DFT results

[r²SCAN] SnTi₃S₈ [P4̄, #81], cell parameters taken from SnTi₃Se₈ (remark: doubtful): mean electron effective mass = 2.16 electron masses